Task: estimate the rSCAN result for P substituting for N (P_{N}) (site 4 of 4) in rhombohedral In5GaN6 (R3) (1 of 12 replaced) (remark: doubtful: it includes the strain energy of another functional's geometry).
Answer: substitution energy E_sub 0.72 eV